Computed values

Task: estimate the r²SCAN+rVV10 result for tricarbonyl(cycloheptatriene)molybdenum adsorbed on a full inhibitor layer of acetylacetone (enol) (bound by Hacac → C5H7O2* + ½ H2; 2.7 per nm²), less one molecule per cell, on clean (110) surface of tungsten (A = 1.48 nm² per cell) (remark: not checked against measurements).
Answer: adsorption energy for molecular (undissociated) adsorption, negative if favorable -4.14 eV

Q: What does rev-vdW-DF2//r²SCAN+rVV10 give for bis(cyclopentadienyl)dihydridomolybdenum adsorbed on a full inhibitor layer of (dimethylamino)trimethylsilane (bound by SiMe3(NMe2) + H* → SiC3H9* + C2H7N; 2.8 per nm²) on amorphous SiO2 with 4.1 OH per nm² (1.45 nm² cell) (remark: not checked against measurements; one patch of a glass that a learned potential made; the slab has a lower form)?
A: The adsorption energy for molecular (undissociated) adsorption, negative if favorable is -0.52 eV.

Task: estimate the optB88-vdW//r²SCAN+rVV10 result for pinacolborane adsorbed on clean (0001) surface of ruthenium (A = 1.01 nm² per cell) (remark: not checked against measurements).
Answer: adsorption energy for molecular (undissociated) adsorption, negative if favorable -0.59 eV

Task: estimate the r²SCAN+rVV10 result for MoO2Cl2 adsorbed on a full inhibitor layer of acetylacetone (enol) (bound by Hacac + NH2* → C5H7O2* + NH3; 3.4 per nm²), less one molecule per cell, on amorphous Si3N4 with 4.3 NH2 and 4.3 NH per nm² (1.16 nm² cell) (remark: not checked against measurements; one patch of a glass that a learned potential made; the slab has a lower form).
Answer: adsorption energy for molecular (undissociated) adsorption, negative if favorable -1.02 eV

Q: What does rev-vdW-DF2//r²SCAN+rVV10 give for tetrakis(dimethylamido)hafnium adsorbed on a full inhibitor layer of benzenethiol (bound by PhSH → C6H5S* + ½ H2; 5.4 per nm²) on clean (111) surface of copper (A = 1.48 nm² per cell) (remark: not checked against measurements)?
A: The adsorption energy for molecular (undissociated) adsorption, negative if favorable is -0.60 eV.